First-principles data

BaHfN$_2$ [P4/nmm, tetragonal], (Ba_Hf + Hf_Ba) defect complex, charge: 0
functional: r2SCAN meta-GGA
energy required to interchange two atoms on nearby lattice sites: 3.20 eV

15R-ZnS [R3m], S on Zn's site, site 3a at 0 0 0
functional: DD-RSH-CAM
ε(-2/-1) − E$_v$: 2.66 eV
E$_c$ − ε(-2/-1): 1.48 eV

(1 0 1)-oriented CuGaTeSe surface [I2$_1$2$_1$2$_1$, orthorhombic], terminated by Cu over Se, from the bulk band edges
functional: HSE06 hybrid DFT
IP: 5.31 eV

clinopyroxene CaZnGe2O6 [C2/c], (010) surface, ending in 2 O over Ca
functional: r2SCAN meta-GGA
surface energy: 0.84 J m⁻²

(0 0 1)-oriented CaNiGa$_6$ surface [P4/mmm, tetragonal], terminated by a half layer of Ca over Ga
functional: r2SCAN meta-GGA
isotropic surface stress f (tensile positive): 2.3 N/m

TiO$_2$, Ag$_{i}$ migration, rutile, q = +2, unpaired electrons: 1
functional: RPA+ on HSE06's orbitals
remark: The test that the top is a first-order saddle didn't settle; this method missed its lab check
migration barrier along [0 0 1]: 0.41 eV

(1 0 1)-oriented BaMg$_2$Ge$_2$ surface [I4/mmm, tetragonal], terminated by a half layer of Ba over Mg
functional: r2SCAN meta-GGA
isotropic surface stress f (tensile positive): 0.5 N/m

SrCuSeF [P4/nmm, tetragonal], vacant fluorine site
functional: r²SCAN with HSE06 band edges
zero-phonon transition energy for hole capture by the q = 0 defect: 1.67 eV
d$_{FC}$ (hole capture, initial charge state 0): 0.64 eV
average phonon energy ⟨ħω⟩ for hole trapping at a defect of charge 0: 22 meV
lower bound to the Huang-Rhys S factor for hole capture at a centre in charge state 0: 29.3
classical activation barrier to radiationless hole capture at a centre of charge 0: 0.41 eV
free-to-bound emission peak (radiative hole capture, initial q = 0): 1.03 eV

YRh2 [Fd-3m], (100) surface, ending in half a plane of Rh over Y
functional: r2SCAN meta-GGA
outward displacement of the outermost Rh atoms relative to the slab centre: -0.19 Å

hexagonal BaZrSe3 [P63/mmc], (11-21) surface, ending in BaSe2 (out of BaSe3) over Zr and BaSe3 and, on the other side, ending in Se (out of BaSe3) over Zr
functional: r²SCAN+rVV10
average surface energy: 0.51 J m⁻²
directionally averaged mean tensile surface stress f: 0.6 N/m

(0 1 0)-oriented NH$_4$CoPO$_4$·H$_2$O surface [Pmn2$_1$, orthorhombic], terminated by 2 H over N, 2 H and O
functional: r²SCAN+U+rVV10
μ$_{loc}$ (topmost Co atoms): 2.61 Bohr magnetons

HgCd$_3$Te$_4$ [I$\bar{4}$2m, tetragonal], erbium at the mercury position, growth conditions most conducive to defect formation
functional: r²SCAN+rVV10 with HSE06 band edges
ΔH$_f$ (E$_F$ = E$_{VBM}$ + E$_g$/2): 1.03 eV